DFT results

(221) monoclinic Cu2ZnSiTeSe3 surface in Cm; HSE06, as a correction to r²SCAN+rVV10 (remark: a learned potential puts a cut that couldn't be used 0.08 J/m² lower); ionisation energy by HSE06: 5.51 eV; electron affinity by HSE06: 4.13 eV